Q: What does PBEsol give for Zn4As2IBr (I-4)?
A: The cell volume per atom is 25.5 Å³/atom.